Computed values

crystal, space group, functional, V/N [Å3/atom]
CoPtPd5, R3m, MACE-MPA-0 (machine-learned potential), 14.9